{"compound": "Ag2MnSnS4", "space_group": "I-4", "method": "DFT (PBEsol)", "effective mass of electrons [m0]": 0.16}
{"compound": "beta-PbO", "space_group": "Pbcm", "method": "rev-vdW-DF2", "effective mass of electrons [m0]": 0.33}
{"compound": "AgC2N3", "space_group": "Cmcm", "system": "-1% uniaxial strain along [001]", "method": "TASK", "effective mass of electrons [m0]": 0.49}
{"compound": "NbRu2Ni", "space_group": "P4/mmm", "method": "SevenNet-0 (machine-learned potential)", "lowest zone-centre optic mode frequency (negative when imaginary) [cm^-1]": 65.01}
{"compound": "MnAu4Zn3", "space_group": "I4/mmm", "method": "MACE-MPA-0 (machine-learned potential)", "lowest zone-centre optic mode frequency (negative when imaginary) [cm^-1]": 49.29}
{"compound": "LiCdI3", "space_group": "C2/m", "system": "+1.6% uniaxial strain along [100]", "method": "CAM-B3LYP", "computed Eg [eV]": 6.78}
{"compound": "YbRuO3", "space_group": "Pnma", "method": "DFT (PBEsol)", "remark": "doubtful", "density of states N(E) averaged over approximately EF ± 0.4 eV [states/eV per atom]": 1.935, "spin polarization near EF [%]": -58.74}
{"compound": "CaCrCoC2", "space_group": "I-4m2", "system": "spins 120° spiral", "method": "r2SCAN meta-GGA", "remark": "doubtful", "highest spin magnetic moment among all atomic sites [Bohr magnetons]": 1.174, "ΔE relative to the FM-initialised state [meV per Cr atom]": 13.79}
{"compound": "CaLaN", "space_group": "P4/nmm", "method": "SCAN", "remark": "doubtful: it includes the strain energy of another functional's geometry", "E_form [eV atom⁻¹]": -0.85}
{"compound": "KAlSe2", "space_group": "I4/mcm", "method": "DFT (PBEsol)", "volume [Å³/atom]": 25.4}
{"compound": "D019 Mn3Ga", "space_group": "P63/mmc", "system": "at 4 GPa", "method": "DFT (PBEsol)", "remark": "not the ground state", "volume [Å³/atom]": 11.3}
{"compound": "Li3Cu7", "space_group": "C2/m", "method": "DFT (PBEsol)", "density of states N(E) averaged over approximately EF ± 0.2 eV [states/eV per atom]": 0.314}